Simulation summary

Calculations on the (10-10) surface of TiMoN2 (space group P-3m1) (9.8 Å film) with PBEsol yield a work function φ of 4.29 eV.
Calculations on the (101̄0) surface plane of NbTa₂N₃ (space group P6̄2c, hexagonal) (9.1 Å film) with PBE yield a work function φ of 4.54 eV.
Calculations on the (112̄0) surface plane of WC-type tantalum monocarbide (space group P6̄m2, hexagonal) (10.6 Å film) with PBE yield a work function φ of 4.14 eV. In the lab, TaC (Fm-3m) shows a work function of 3.8 eV.
Calculations on the (010) surface plane of PtSi₂C₂Sn (space group Imm2, orthorhombic) (8.1 Å film) with PBE yield a work function φ of 4.97 eV.
With PBEsol, we obtain for the (010) surface plane of zirconium diphosphide (space group Pnma, orthorhombic) (5.2 Å film) a work function φ of 4.21 eV.
Calculations on the (112̄0) surface plane of Sn₂HfCdAu₂ (space group R3m, rhombohedral) (4.6 Å film) with PBE yield a work function φ of 4.24 eV.
Calculations on the (001) surface plane of TiHf₂N₃ (space group Immm, orthorhombic) (4.7 Å film) with PBEsol yield a work function φ of 3.65 eV.
With PBE, we obtain for the (111) surface plane of fcc scandium (5.4 Å film) a work function φ of 3.52 eV. Experimentally, Sc (phase not stated) has a work function of 3.5 eV (polycrystal, preferred literature value).
With PBEsol, we obtain for the (100) surface plane of D023 hafnium trialuminide (10.0 Å film) a work function φ of 4.05 eV.
With LDA, we obtain for the (010) surface of WMo (space group Cmmm) (8.9 Å film) a work function φ of 4.68 eV.
Calculations on the (101̄0) surface plane of In₃Ag₂ (space group P3̄m1, trigonal) (8.3 Å film) with PW91 yield a work function φ of 3.83 eV.
Calculations on the (001) surface plane of strontium disilicide (space group P4₁32, cubic) (9.7 Å film) with HSE06 yield a work function φ of 3.80 eV.
With LDA, we obtain for the (11-20) surface of WC-type NbN (space group P-6m2) (5.8 Å film) a work function φ of 4.25 eV. Measurements on NbN (phase not stated) find a work function of 3.92 eV.
With PBE, we obtain for a neutral missing bismuth atom (V_Bi) in a sheet of BiSbSe₃ (20-atom cell) (remark: doubtful) a work function φ of 5.95 eV.
Calculations on the (110) surface plane of Al₂CuNi (space group P4/mmm, tetragonal) (8.2 Å film) with r²SCAN yield a work function φ of 4.70 eV.
Calculations on the (110) surface plane of HgSr (space group Pm3̄m, cubic) (11.4 Å film) with PBE yield a work function φ of 2.85 eV.